La$_3$YTe$_6$ [No. 167] was studied in r2SCAN+rVV10, where its magnetic moment equals 0.0 μB per atom.
Within r2SCAN+rVV10, RbInSe2 [I-4m2] is found to have a magnetic moment of 0.0 μB per atom.
Within hybrid DFT (HSE06), Cs2Bi2ThSe6 [P-31m] is found to have a theoretical minimum vertical gap between the valence and conduction bands of 2.42 eV.
Within DFT (r2SCAN), Th(PO$_4$)F [No. 14] is found to have a ΔE$_f$ of -3.4 eV/atom.
Within HSEsol, Cu$_2$ZnS$_2$ [No. 164] is found to have an average volume per atom of 15 A^3/atom.
Within hybrid DFT (HSE06), MgBe$_2$H$_6$ [No. 21] is found to have a magnetic moment of 0.0 μB per atom.
Pb2(IO3)F3 [C2/m] was studied in r2SCAN+rVV10, where its average volume per atom equals 17 A^3/atom.
Cu$_2$PdCl$_4$ [No. 64] was studied in hybrid DFT (HSE06), where its average volume per atom equals 20 A^3/atom.
Within DFT (r2SCAN), TiH [No. 194] (remark: the magnetic order is undecided) is found to have a magnetic moment of 0.3 μB per atom.
KTl$_3$CuCl$_5$ [No. 38] was studied in r2SCAN+rVV10, where its ΔE$_f$ equals -1.3 eV/atom.
Within r2SCAN+rVV10, Hg$_3$NbF$_6$ [No. 162] is found to have a ΔE$_f$ of -2.3 eV/atom.
Within r2SCAN+rVV10, KNaPrTaO$_5$ [No. 129] is found to have a G of 40 GPa and a Young modulus of 105 GPa.